DFT results

VSi2 (P6_222) (C40 structure, in shear on (0001) along [01-10], other stresses relaxed) was studied in r²SCAN, where its length of the most stretched Si–Si bond at 0% shear strain equals 2.464 Å, its length of the most stretched Si–Si bond at 1.4% shear strain equals 2.473 Å, its length of the most stretched Si–Si bond at 3.5% shear strain equals 2.486 Å, its length of the most stretched Si–Si bond at 7% shear strain equals 2.513 Å, its length of the most stretched Si–Si bond at 10.5% shear strain equals 2.543 Å and its length of the most stretched Si–Si bond at 14% shear strain equals 2.581 Å.

Within r²SCAN, MoSi2 (P6_222) (C40 structure, in tension along [0001], other stresses relaxed) (remark: treated as a metal, though r2SCAN gives it a small gap) is found to have a d(Si–Si) (most elongated Si–Si bond, tensile strain ε = 0%) of 2.549 Å, a d(Si–Si) (most elongated Si–Si bond, tensile strain ε = 1%) of 2.567 Å, a d(Si–Si) (most elongated Si–Si bond, tensile strain ε = 2.5%) of 2.594 Å, a d(Si–Si) (most elongated Si–Si bond, tensile strain ε = 5%) of 2.639 Å, a d(Si–Si) (most elongated Si–Si bond, tensile strain ε = 7.5%) of 2.685 Å and a d(Si–Si) (most elongated Si–Si bond, tensile strain ε = 10%) of 2.731 Å.